First-principles data

According to PBEsol + transition-state theory with r2SCAN vibrations, interstitial Si in NiSi (nickel monosilicide) (Pnma) (remark: the same calculation in r2SCAN missed its lab check on diffusion in compounds; its lowest form is Si on Ni's site plus Ni interstitial) has a log₁₀ of the defect's own diffusivity parallel to a (cm²/s, not multiplied by defect concentration) at 300 °C of -15.8. According to r2SCAN + transition-state theory with r2SCAN vibrations, the Al monovacancy on C2/m CuAl(111̄) with Al termination (top atoms shifted to the lowest form found in the cut's own cell, cell with β = 125°) (remark: this method missed its lab check on pure metals' adatoms; this form of the face wouldn't be stable in equilibrium; the path runs obliquely to this direction) has a log10 of the surface-defect hopping diffusivity in cm²/s at 300 °C, transverse to [11̄0] of -8.8, a decimal logarithm of the thickness-weighted surface mass diffusivity δD in cm³/s at 100 °C, across [11̄0], in the stoichiometric crystal of -24.4, a decimal logarithm of the thickness-weighted surface mass diffusivity δD in cm³/s at 300 °C, across [11̄0], in the stoichiometric crystal of -19.2 and a decimal logarithm of the thickness-weighted surface mass diffusivity δD in cm³/s at 400 °C, across [11̄0], in the stoichiometric crystal of -17.8. According to PBEsol + transition-state theory with r2SCAN vibrations, scandium-on-silicon-site plus silicon monovacancy pair in ScSi (scandium monosilicide) (Cmcm) (remark: the same calculation in r2SCAN missed its lab check on diffusion in compounds) has a log10 of the defect diffusion coefficient along the b axis in cm²/s at 300 °C of -32.0. At the RPBE + transition-state theory with r2SCAN vibrations level, aluminum-on-tantalum-site plus tantalum monovacancy pair in Al₃Ta (tantalum trialuminide) (I4/mmm) (D022 structure) (remark: the same calculation in r2SCAN missed its lab check on diffusion in compounds) shows a base-10 logarithm of the point-defect diffusivity (cm²/s) at 300 °C for migration within the basal plane of -37.4.